Calculated properties

Within r²SCAN, Sc on Hf's site next to interstitial F in monoclinic HfO2 (space group P21/c) (remark: Sc_Hf–F_i can rearrange into a lower defect; F_i can rearrange into a lower defect) is found to have a binding energy (positive if they attract) (Sc_Hf(-1) + F_i(-1) → Sc_Hf–F_i(-2)) of -0.11 eV.